First-principles data

With r²SCAN, we obtain for ScRhPtZn [F-43m] a D(E) averaged from about 0.2 eV below to about 0.2 eV above EF of 0.442 states/eV per atom and a mean Fermi speed of 3.888 10⁵ m/s. With HSE06, we obtain for NbPtPd4 [Cmmm] a D(E) averaged from about 0.2 eV below to about 0.2 eV above EF of 0.466 states/eV per atom. Calculations on the (100) surface of orthorhombic Hf2Zr3Rh3 intermetallic [Immm, no. 71] (5.1 Å slab) with HSE06 yield a D(E) averaged from about 0.2 eV below to about 0.2 eV above EF of 0.502 states/eV per atom. Calculations on ThSi2-type YSi2 [I41/amd, no. 141] with HISS yield a D(E) averaged from about 0.2 eV below to about 0.2 eV above EF of 0.359 states/eV per atom.